formula & case & theory & shortest Si-Ir distance [Å] & Bader charge of the Si solute [e] & expansion normal to the boundary, relative to the clean one [Å] \\
\hline
Si at the Σ3(112)[1$\bar{1}$0] symmetric tilt GB in fcc Ir & substitutional (Ir replaced), solute loading 1.38 atoms per nm² & r2SCAN meta-GGA & 2.53 & 1.07 & -0.03 \\